Computed values

Y₃ZrSb₄ (P2/c, monoclinic); r2SCAN+rVV10; average Bader charge of Y 1.70 e; average Bader charge of Zr 1.59 e; average Bader charge of Sb -1.67 e
KCrHfS4 (Pm); DFT-HSE06; calculated band gap 2.21 eV
MgCdCr₄Se₈ (F4̄3m, cubic); r2SCAN + SOC; Cr orbital moment for magnetization along the a axis -0.004 μB
CuAs₂O₆ (P4₂/mnm, tetragonal); r2SCAN+U; E above hull 101 meV atom⁻¹; theoretical density 6.09 g/cm^3